Computed values

At the HSE06 level, F on O's site in amorphous InGaZnO4 (at an O site originally bonded to Zn at 1.91 Å, In at 2.16 Å, In at 2.16 Å, In at 2.29 Å) (remark: a learned potential made the glass; not checked against measurements; one site in one model) shows an incorporation energy of ½F₂ into the O vacancy (initial charge 0, final charge +1, Fermi energy at the CBM, negative if exothermic) of -4.38 eV and an incorporation energy of ½F₂ into the O vacancy (initial charge +2, final charge +1, Fermi energy at the CBM, negative if exothermic) of -5.31 eV.